{"formula": "CoSi2 (cobalt disilicide)", "sg": "Fm-3m", "case": "V_Co–H complex, H coordinated by 2 Si", "xc": "RPBE on rescaled r2SCAN geometries", "remark": "not checked against measurements", "interstitial H–vacancy binding energy without zero-point correction (positive = attractive) [eV]": 0.35, "Eb(H–vacancy) for interstitial H (positive = bound, incl. r²SCAN ZPE) [eV]": 0.39}
{"formula": "hydroxylated m-HfO2(001) surface with 7.6 nm⁻² of bridging OH", "case": "reaction O-Zr(C5H5)(NMe2)2* + H2O → O-Zr(C5H5)(NMe2)(OH)* + HNMe2 (co-reactant's ligand exchange; following O-H* + ZrCp(NMe2)3 → O-Zr(C5H5)(NMe2)2* + HNMe2; the grafted Zr is bonded to two O and one OH of the surface), calculated in a cell of 1.06 square nanometers", "xc": "HSE06-D3(BJ)//r2SCAN+rVV10", "remark": "r2SCAN+rVV10 missed its lab check on barriers; a higher saddle may lie on the way; the barrier may be largely the molecule's release from another site; the path ends above the lowest product, and the step's own rise may be far lower", "overall barrier Eb (biggest climb from any state to a downstream state, up to and including desorption) [eV]": 0.81}